Formula, Symmetry, System, Method, Result
tetragonal InPd2Y2 (100) surface, P4/mbm, 15.3 Å slab, MS-B86bl, E_vac − E_F 3.07 eV
Pd4Ag3Ga, I4/mmm, -, MACE-MPA-0 (machine-learned potential), Voigt–Reuss–Hill shear modulus 37.03 GPa; aggregate Young's modulus Y (VRH) 100.8 GPa; stiffness matrix element C11 160.0 GPa; stiffness matrix element C12 82.67 GPa; stiffness matrix element C13 115.0 GPa; stiffness matrix element C33 145.2 GPa